Calculated properties

At the r²SCAN level, the Hf-Ca pair (HfAl–CaAl) in α-aluminum(III) oxide (lowest formation energy configuration for each q) (remark: not checked against measurements) shows a relaxation volume of the defect with charge 0 of 22.1 Å³, a dE_f/dε for biaxial strain in the (001) plane, tension positive, q = 0 of -669 meV/% and a strain derivative of the defect formation energy under uniaxial tension along [100], charge state 0 of -236 meV/%.